Calculated properties

alpha-elemental tantalum, (111)-plane biaxial strain: -0.5%; LAK; density of states within about 0.2 eV of the Fermi level 1.270 states/eV per atom; mean Fermi velocity 5.812 10⁵ m/s; energy relative to the unstrained cell 1.043 meV/atom; mean in-plane stress, positive in tension -1.719 GPa
BaSrSbBr (No. 160), constrained to the BaSrSbI lattice; DFT (r2SCAN); bulk modulus 16 GPa